DFT results

| Compound | Case | Method | d(Ir–Br) of the new bond in the product [Å] |
|---|---|---|---|
| bare IrO2(110) | etch step *Ir + *OH + HBr(g) → *Ir-Br + H2O(g) (HBr turning OH into H2O; once the site has reacted with 1 HBr), 1.20 nm² cell | r²SCAN+rVV10 | 2.41 |